Calculated properties

With r²SCANh, we obtain for rhombohedral Ag₈RhV₇F₄₈ (R3̄) a formation energy of -2.45 eV atom⁻¹.
Calculations on orthorhombic Ti₃Ni₂ (Pmmm) with r2SCAN yield a formation energy of -0.28 eV atom⁻¹.
With r2SCAN, we obtain for monoclinic Mn₅Fe₅Ga₂ (Cm) a formation energy of -0.02 eV atom⁻¹.
Calculations on orthorhombic KCu₂VS₄ (Ama2) with r2SCAN yield a formation energy of -0.97 eV atom⁻¹.
With r²SCAN+rVV10, we obtain for orthorhombic Sc₃Al₂B₂ (Cmmm) a formation energy of -0.65 eV atom⁻¹.
Calculations on orthorhombic Ti₃Si₄ (Cmcm) with r2SCAN yield a formation energy of -0.58 eV atom⁻¹.
Calculations on tetragonal SrHgIn₃ (I4mm) with r²SCAN+rVV10 yield a formation energy of -0.44 eV atom⁻¹.
Calculations on hexagonal Y₅In₃ (P6₃/mcm) with r²SCAN+rVV10 yield a formation energy of -0.54 eV atom⁻¹.